Calculated properties

[HSE06] LiAlSi2O6 (space group C222), neutral O vacancy (2-fold site), 40-atom cell: mean outward shift of the defect site's first shell of neighbours = -0.268 Å, largest shift of a host atom = 0.270 Å
[PBEsol] FrNa2Cu3P2 (space group R-3m, no. 166), Cs on the Fr site (Cs_Fr), 1 of 4 replaced: substitution energy = -0.2 eV
[PBEsol] AuCoS2(10-10) surface (space group R-3m, no. 166), film 5.7 angstroms in thickness: mean distance to the nearest neighbour = 2.193 Å, distance between the film's outermost nuclei = 5.650 Å, shortest distance between two atoms = 2.062 Å
[HISS] SrZnOTe(100) surface (space group Cmc21, no. 36), film 10.6 angstroms in thickness: calculated band gap = 3.3 eV
[SevenNet-0 (machine-learned potential)] CaBiO2I (space group Cmcm, no. 63), F on the O site (F_O), 1 of 12 replaced: substitution energy = -0.8 eV
[r²SCAN+D3(BJ)] ZrTeSe4 (space group C2/m, no. 12): volume = 27 Å³ per atom
[PBEsol+DMFT] TaFePt14 (space group P4/mmm): largest lasting moment of a d shell in the paramagnet = 2.664 μB, largest instantaneous moment of a d shell = 2.820 μB
[PET-MAD-S 1.6 (machine-learned potential)] Pt3Te2 (space group R32, no. 155): volume = 21 Å³ per atom
[PBEsol] Cu2CdSnS3Se (space group Cm), neutral Sn-on-S antisite (site 1 of 2), 32-atom cell, from the pure elements: defect formation energy = 2.3 eV
[HSE06] BaPbSn2O6 (space group Pmm2, no. 25): calculated widest gap near the Fermi level = 2.733 eV, calculated gap between filled and empty levels = 2.733 eV
[HSE06] RbInTe (space group P21/m, no. 11): calculated band gap = 0.2 eV
[LDA] RbIF, (101) thin film, around 8 Å in thickness, indices relative to the ordered structure's axes: calculated band gap = 1.5 eV
[optB88-vdW] SrIn2SnO6 (space group R3, no. 146), Rb on the Sr site (Rb_Sr), 1 of 4 replaced (remark: doubtful: it includes the strain energy of another functional's geometry): substitution energy = 5.3 eV
[r2SCAN] hexagonal CsVCl3 (space group P63/mmc), (11-20) surface, 10.8 Å film (remark: not the ground state): surface energy = 0.2 J/m²
[r2SCAN] Ag2In9Pb (space group C2/m, no. 12), dopants on mutually distant sites: density of states within about 0.4 eV of the Fermi level = 0.400 states/eV per atom
[HSE06] Zr2TiVC4 (space group R3m, no. 160): density of states within about 0.4 eV of the Fermi level = 0.210 states/eV per atom
[PBEsol] Y5Ir2, (001) thin film, ca. 7 Å thick, outermost iridium exchanged for cobalt: work function = 3.2 eV
[PET-OMAD-S (machine-learned potential)] HfRhAs (space group Pnma, no. 62): energy of formation = -1.0 eV per atom
[PET-OMat-S+D3(BJ) (machine-learned potential)] MgCdZn2S4 (space group P3m1): shear modulus (Hill average) = 23.25 GPa, Young's modulus (Hill average) = 62.41 GPa, elastic constant C11 = 96.55 GPa, elastic constant C12 = 51.95 GPa, elastic constant C13 = 44.69 GPa, elastic constant C33 = 118.0 GPa
[r²SCAN+D3(BJ)] YScInN3 (space group P2/m), neutral N interstitial, 24-atom cell, from the pure elements: defect formation energy = 2.1 eV
[r2SCAN] K3Ta2PbO9 (space group P-3m1), neutral O vacancy (next to 1 Pb and 1 Ta), 30-atom cell: mean outward shift of the defect site's first shell of neighbours = 0.244 Å, largest shift of a host atom = 0.275 Å
[r2SCAN] HfGe2(100) surface (space group Cmcm, no. 63), film 7.6 angstroms in thickness: surface energy = 1.7 J/m²
[HSE06] Bi2Al4O9 (space group Pbam, no. 55), Cr on the Al site (Cr_Al) (4-fold site), 1 of 8 replaced: lattice constant a = 7.708 Å, lattice constant b = 8.212 Å, lattice constant c = 5.721 Å, mean distance from the doped site to its 4 nearest neighbours = 1.869 Å, change in volume per atom = 1.126 %
[r²SCAN-L] RuAl8(101) surface (space group I4/mmm, no. 139), film 14.2 angstroms in thickness: density of states within about 0.2 eV of the Fermi level = 0.435 states/eV per atom